Calculated properties

## isolated Pt adatom at the A step of stepped Ir(111) (square microfacet)
transition-state theory on PBEsol with r²SCAN+rVV10's prefactor results
remark: the same calculation in r2SCAN+rVV10 missed its lab check on barriers
rate per path of hopping on the terrace (25 °C): 2.8e+07 s⁻¹
rate per path of hopping on the terrace (100 °C): 2.5e+08 s⁻¹
rate per path of hopping on the terrace (250 °C): 3.2e+09 s⁻¹
rate per path of hopping on the terrace (400 °C): 1.3e+10 s⁻¹

## SiO2 on the polar faces of 4H-SiC, added N atom (bonded to 3 Si at 1.78 to 1.97 Å; 0.3 Å into the amorphous SiO2 from the interface at the Si face (0001) of 4H-SiC) at a C dangling bond (backed by three Si, a C adatom over a second-layer C) with N in place of the C (charge -1; spin moment 1 μB; 0.3 Å into the amorphous SiO2 from the interface at the Si face (0001) of 4H-SiC) in a stack
r²SCAN ΔSCF on HSE06 geometries results
remark: atoms' shifts narrowly missed their lab check; one small model of the interface; the mean of any spin-split line; its carriers may lie in a trap of the stack's own; atoms move off their sites
core-level N 1s binding energy (from the valence band maximum of 4H-SiC, calibrated to one measured line): 394.21 eV